Calculated properties

Formula  Case  Method  Saddle-point energy with respect to the gaseous reactant [eV]
reaction Ru(C6H6)(tmm)* → Ru(CH2C(CH)CH2)(C6H6)* + H* on Ru(0001) precovered with 3.1 tmm per nm²  1.59 nm² cell, tmm: trimethylenemethane  RPBE//rev-vdW-DF2  3.56